Computed values

At the anisotropic Eliashberg theory in PBEsol level, 1T-tantalum carbosulfide [P3̄m1] shows a superconducting critical temperature Tc (anisotropic Migdal–Eliashberg) of 1.4 K.
According to Boltzmann equation in PET-MAD (on a structure that the potential relaxed and DFT didn't), La₂GeI₂ [R3̄m] (temperature: 300) has a mean lattice thermal conductivity κL at room temperature (BTE, machine learning potential) of 3.00 W/mK, a lattice thermal conductivity (LTC) along the highest-LTC direction, MLFF-based BTE, 300 K of 4.40 W/mK, an isotropic average of κl at room temperature in the absence of isotopic disorder (MLFF-based Boltzmann transport calculation) of 3.00 W/mK, a MLIP-predicted mean relative line width of the phonon modes at room temperature from the Peierls-Boltzmann equation of 1.3 % and a MFP below which phonons contribute 50% of κ_lat at room temperature (ML potential, BTE) of 39.0 nm.
At the r²SCAN, of the electrons alone, at long wavelengths level, KLuInF7 [Amm2] shows a refraction index of 1.468 and a linear birefringence of 0.018.
At the a calculation of effective masses (r²SCAN on HSE06's structure, without spin-orbit coupling) level, ZnCs₄SbCl₃ [Pmn2₁] (remark: or more) shows a highest hole effective mass in any crystal direction of 50 m₀.
According to r²SCAN+rVV10, In₆Te₂Se₇ [Cm] has a theoretical energy band gap of 1.05 eV.
According to r²SCAN+rVV10, Ca3SnSe4 [P4/mmm] (remark: without LO-TO splitting) has a maximum zone-center phonon frequency (no LO-TO splitting) of 206 cm^-1.
At the HSE06 level, half-Heusler sodium zinc antimonide shows a theoretical energy band gap of 0.66 eV.
According to r²SCAN, CaSO₄·2H₂O [C2/c] has a net spin moment of 0.00 Bohr magnetons per atom.
At the r²SCAN level, BiPbTh₂ [R3̄m] shows a heat of formation of -0.64 eV/atom.
According to r²SCAN+rVV10, for the best-conducting or the mean polarisation, Y₃C₃SCl [C2/m] (wavelength: 633, thickness: 10) has an energy ħω_pl of the lowest plasma resonance (highest-conductivity or mean polarisation) of 3.12 eV.
According to r²SCAN's bands fitted to HSE06's (with spin-orbit coupling), Be₄ZnS₅ [Imm2] (temperature: 900, bands: hse06, carriers: holes, doping: 19) has an electronic band gap used (HSE06 hybrid functional, spin-orbit effects included) of 3.83 eV.
According to r²SCAN+D4, CuHS [P3̄m1] has a conduction-band density of states effective mass of 0.26 m₀, a smallest splitting between the lowest and next conduction bands near the conduction band minimum of 1.74 eV, a smallest principal value of the conduction-band effective mass tensor of 0.20 m₀, a heaviest principal electron mass of 0.64 m₀, an energy of the next band above the CBM at the same k-point, relative to the CBM of 1.75 eV and a hole density-of-states effective mass of 1.56 m₀.
At the r²SCAN level, Al₂PtLi [Fm3̄m] shows a r2SCAN square-wire resistivity ρ (w = 8 nm, T = 300 K) of 17.5 μΩ·cm.
At the r²SCAN level, ThW2O8 [I4/m] shows a mass density of 5.67 g/cm3 and a cohesive energy of the solid of 6.87 eV/atom.
According to r²SCAN, TaTlTe₂ [P6̄m2] has an average volume per atom of 28.2 A^3/atom.
At the r²SCAN level, Rh₃ScB [Pm3̄m] shows a net spin moment of 0.00 Bohr magnetons per atom.
At the r²SCAN level, InHg₂Li₂ [P4/mbm] shows a heat of formation of -0.32 eV/atom.
According to r²SCAN+rVV10, PbZnK₂ [Cmcm] has a net spin moment of 0.00 Bohr magnetons per atom.
According to r²SCAN, from the optical spectrum, BiSnPo [P4/nmm] (wavelength: 250, thickness: 10) has a plasma frequency ωp of the free electrons of 6.63 eV.
At the PBEsol level, Ru₃NbY₂ [Cmmm] shows an average volume per atom of 17.8 A^3/atom.
At the r²SCAN+rVV10 level, NiTe₄ [I4̄m2] shows a net spin moment of 0.00 Bohr magnetons per atom.
According to r²SCAN, SrPt3B [P4mm] has a net spin moment of 0.00 Bohr magnetons per atom.
According to isotropic Eliashberg theory in PBEsol, PdSeS [P213] has an isotropic Migdal–Eliashberg critical temperature of 9.2 K.
According to r²SCAN+rVV10, Rb₂SiP₂ [Ibam] has a mean refractive index change per unit pressure of 15.70 10⁻³ per GPa, a maximum acousto-optical figure of merit n⁶p²/(ρv³) for longitudinal sound waves of 21.91 10⁻¹⁵ s³/kg and a largest Brillouin scattering figure of merit n⁷p²/ρv of 731 10⁻⁹ m² s/kg.